Simulation summary

Ru in P63/mmc (in hydrostatic tension) was studied in r2SCAN (remark: past the first instability in r2SCAN), where its elastic strain energy per atom at an average linear strain of 10% equals 880.1 meV per atom, its elastic strain energy per atom at an average linear strain of 12% equals 1180.3 meV per atom, its elastic strain energy per atom at an average linear strain of 14% equals 1496.4 meV per atom, its elastic strain energy per atom at an average linear strain of 16% equals 1822.2 meV per atom and its elastic strain energy per atom at an average linear strain of 18% equals 2149.7 meV per atom.
Within r2SCAN, CoSi2 in Fm-3m (fluorite-type structure, in hydrostatic tension) is found to have an elastic strain energy per atom at an average linear strain of 0.8% of 4.1 meV per atom, an elastic strain energy per atom at an average linear strain of 2% of 25.4 meV per atom, an elastic strain energy per atom at an average linear strain of 4% of 95.8 meV per atom, an elastic strain energy per atom at an average linear strain of 6% of 201.6 meV per atom, an elastic strain energy per atom at an average linear strain of 8% of 332.5 meV per atom and an elastic strain energy per atom at an average linear strain of 10% of 480.9 meV per atom.
barium titanium oxide in P4mm, no. 99 (tetragonal perovskite structure, in tension along [110], other stresses relaxed) was studied in r2SCAN (remark: in r2SCAN the structure is unstable, or nearly so, even before it's strained), where its strain energy at 30% tensile strain equals 654.1 meV per atom, its strain energy at 32.5% tensile strain equals 743.6 meV per atom, its strain energy at 35% tensile strain equals 835.3 meV per atom, its strain energy at 37.5% tensile strain equals 928.8 meV per atom, its strain energy at 40% tensile strain equals 1024.0 meV per atom and its strain energy at 42.5% tensile strain equals 1120.2 meV per atom.
An ordered alloy with B substituting for 1 of 8 Ga atoms in gallium(III) arsenide in F-43m, no. 216 (neutral Ga7BAs8 supercell, space group F-43m, (111)[11-2] shear, all other stress components relaxed) was studied in r2SCAN, where its energy increase ΔE relative to the unsheared crystal at 42% shear strain equals 287.0 meV per atom.
Within r2SCAN, gallium(III) nitride in P63mc, no. 186 (hexagonal wurtzite, stretched by the same strain along both axes in (11-20), thickness unconstrained) (remark: past the first instability in r2SCAN) is found to have a stored elastic energy when biaxially strained by 14% of 453.8 meV per atom, a stored elastic energy when biaxially strained by 16% of 562.9 meV per atom and a stored elastic energy when biaxially strained by 18% of 673.1 meV per atom.
Within r2SCAN, hafnium dioxide in P21/c, no. 14 (baddeleyite cell with a < b < c and monoclinic angle 100°, compressed in the [010] direction, free to deform laterally and in shear) (remark: past the first instability in r2SCAN) is found to have a strain energy at 10% compressive strain of 100.3 meV per atom.
molybdenum in Im-3m, no. 229 (pure shear stress on the (110) plane in the [1-11] direction) was studied in r2SCAN, where its energy increase ΔE relative to the unsheared crystal at 18.8% shear strain equals 194.5 meV per atom, its energy increase ΔE relative to the unsheared crystal at 21% shear strain equals 230.5 meV per atom and its energy increase ΔE relative to the unsheared crystal at 24.5% shear strain equals 284.5 meV per atom.
Within r2SCAN, an ordered alloy with Sn substituting for 1 of 16 Si atoms in silicon in Fd-3m, no. 227 (neutral Si15Sn supercell, space group F-43m, uniaxial tension along [111], all other stress components relaxed) is found to have a strain energy at 15% tensile strain of 213.0 meV per atom, a strain energy at 17.5% tensile strain of 272.8 meV per atom, a strain energy at 20% tensile strain of 332.5 meV per atom and a strain energy at 22.5% tensile strain of 387.4 meV per atom.
Within r2SCAN, silicon carbide in P63mc, no. 186 (4H polytype, [2-1-10] uniaxial tension, all other stress components zero) is found to have a strain energy at 15% tensile strain of 269.8 meV per atom, a strain energy at 17.5% tensile strain of 348.6 meV per atom, a strain energy at 20% tensile strain of 432.0 meV per atom, a strain energy at 22.5% tensile strain of 518.4 meV per atom, a strain energy at 25% tensile strain of 606.4 meV per atom and a strain energy at 27.5% tensile strain of 694.7 meV per atom.
An ordered alloy with Fe substituting for 1 of 8 Al atoms in aluminum nitride in P63mc, no. 186 (wurtzite, charge-neutral Al7FeN8 supercell, space group P3m1, uniaxial tension along [0001], other stress components relaxed) was studied in r2SCAN, where its strain energy at 1% tensile strain equals 1.0 meV per atom, its strain energy at 2.5% tensile strain equals 6.7 meV per atom, its strain energy at 5% tensile strain equals 27.2 meV per atom, its strain energy at 7.5% tensile strain equals 61.2 meV per atom, its strain energy at 10% tensile strain equals 107.4 meV per atom and its strain energy at 12.5% tensile strain equals 163.7 meV per atom.
tungsten in Im-3m, no. 229 (tensile axis ∥ [111], all other σ_ij = 0) was studied in r2SCAN, where its strain energy at 30% tensile strain equals 816.0 meV per atom.
Within r2SCAN, aluminum in Fm-3m, no. 225 (pure shear stress on the (111) plane in the [11-2] direction) (remark: past the first instability in r2SCAN) is found to have an energy increase ΔE relative to the unsheared crystal at 17.5% shear strain of 46.2 meV per atom, an energy increase ΔE relative to the unsheared crystal at 19% shear strain of 52.2 meV per atom, an energy increase ΔE relative to the unsheared crystal at 21% shear strain of 60.3 meV per atom and an energy increase ΔE relative to the unsheared crystal at 24.5% shear strain of 73.7 meV per atom.
Within r2SCAN, carbon in Fd-3m, no. 227 (under uniaxial strain perpendicular to (110), in-plane lattice parameters fixed) is found to have a strain energy at 1.2% tensile strain of 2.9 meV per atom, a strain energy at 3% tensile strain of 17.7 meV per atom, a strain energy at 6% tensile strain of 66.4 meV per atom, a strain energy at 9% tensile strain of 139.6 meV per atom, a strain energy at 12% tensile strain of 231.8 meV per atom and a strain energy at 15% tensile strain of 338.0 meV per atom.
Within r2SCAN, molybdenum disilicide in I4/mmm, no. 139 (C11b structure, equibiaxial tension in the (110) plane, out-of-plane stress relaxed) (remark: past the first instability in r2SCAN) is found to have a stored elastic energy when biaxially strained by 10% of 339.6 meV per atom, a stored elastic energy when biaxially strained by 12% of 457.3 meV per atom, a stored elastic energy when biaxially strained by 14% of 581.3 meV per atom, a stored elastic energy when biaxially strained by 16% of 707.9 meV per atom and a stored elastic energy when biaxially strained by 18% of 831.5 meV per atom.
Within r2SCAN, LN in R3c, no. 161 (LiNbO3-type phase, uniaxially strained normal to (0001), no Poisson relaxation) is found to have a strain energy at 1.2% tensile strain of 1.0 meV per atom, a strain energy at 3% tensile strain of 6.6 meV per atom, a strain energy at 6% tensile strain of 25.6 meV per atom and a strain energy at 9% tensile strain of 55.2 meV per atom.
gold in Fm-3m, no. 225 (pure shear stress on the (001) plane in the [110] direction) was studied in r2SCAN (remark: past the first instability in r2SCAN), where its energy increase ΔE relative to the unsheared crystal at 10.5% shear strain equals 11.5 meV per atom, its energy increase ΔE relative to the unsheared crystal at 12.2% shear strain equals 14.7 meV per atom, its energy increase ΔE relative to the unsheared crystal at 14% shear strain equals 17.9 meV per atom, its energy increase ΔE relative to the unsheared crystal at 15.8% shear strain equals 21.1 meV per atom and its energy increase ΔE relative to the unsheared crystal at 17.5% shear strain equals 24.2 meV per atom.